First-principles data

α-cristobalite SiO₂(101) at a hydroxyl coverage of 4.9 nm⁻² (one OH per silanol Si), reaction O-ZrI3* + H2O → O-ZrI2(OH)* + HI (co-reactant's ligand exchange; following O-H* + ZrI4 → O-ZrI3* + HI; the grafted Zr is bonded to one O and one OH of the surface), 1.63 nm² cell by transition-state theory on RPBE//r2SCAN+rVV10 (remark: r2SCAN+rVV10 missed its lab check on barriers) -> log10 of the rate constant of crossing the barrier in s⁻¹ (from the adsorbed state, 400 °C) 4.5